rutile SnO2 (P42/mnm), Zn on Sn's site, net spin 2 μB at charge 0 and 1 μB at charge -1
functional: DD-r2SCAN
remark: the same atoms are lower as another defect
acceptor ionization energy (0/-): 1.68 eV
trap depth Ec − Et (0/-): 2.31 eV

α-quartz GeO2 (P3121), Al on Ge's site, net spin 1 μB at charge 0 and 0 μB at charge -1
functional: DFT (r2SCAN)
remark: this method missed its lab check
acceptor ionization energy (0/-): 0.84 eV
trap depth Ec − Et (0/-): 3.38 eV

monoclinic HfO2 (P2_1/c), vacancy–H defect pair (V(O)–H(i)), on the O site with 3 Hf neighbours at a mean 2.08 Å, net spin 1 μB at charge +2 and 0 μB at charge +1, in a metastable form at charge +1
functional: HISS
remark: one charge is never the lowest (negative U); the pair isn't bound at some charges; this method missed its lab check
trap level Et − Ev (2+/+): 4.62 eV
trap depth Ec − Et (2+/+): 1.95 eV

Mg3CdTe4 (P-43m), As on Mg's site, an ordered alloy
functional: hybrid DFT (HSE06)
remark: spin-orbit coupling matters here, and is left out; the host's gap may be too narrow
trap level Et − Ev (+/0): 1.65 eV
donor ionization energy (+/0): 1.10 eV
acceptor ionization energy (0/-): 2.05 eV
trap depth Ec − Et (0/-): 0.70 eV

zinc-blende GaSb (F-43m), interstitial K
functional: DD-RSH-CAM + a hydrogenic model with r2SCAN's band mass
remark: an unsure finite-size correction; a lower state may be missing; spin-orbit coupling matters here, and is left out; this method missed its lab check
trap level Et − Ev (+/0): 1.01 eV
donor ionization energy (+/0): 0.00 eV

cristobalite-like GeSe2 (I-42d), Nb substituting for Ge (Nb(Ge))
functional: G₀W₀@r2SCAN + r2SCAN+rVV10 relaxation energies
remark: less sure for a partly filled d or f shell; not converged with the cell's size; not checked against measurements
trap level Et − Ev (+/0): 1.05 eV

ceria (CeO2) (Fm-3m), Sc on Ce's site, net spin 3 μB at charge +2 and 2 μB at charge +1
functional: hybrid DFT (HSE06)
remark: the same atoms are lower as another defect; the host itself traps this carrier about as well
trap level Et − Ev (2+/+): 0.64 eV
trap depth Ec − Et (2+/+): 2.98 eV

β-Si3N4 (P6_3/m), P–O defect pair (P(Si)–O(i)), net spin 0 μB at charge +1 and 1 μB at charge 0, in a metastable form at charge 0
functional: hybrid DFT (HSE06)
remark: the pair isn't bound at some charges
trap level Et − Ev (+/0): 4.07 eV
donor ionization energy (+/0): 1.69 eV